Calculated properties

Within DFT (r2SCAN), Ba6AlSbP in P-6 is found to have a formation energy per atom of -0.72 eV per atom.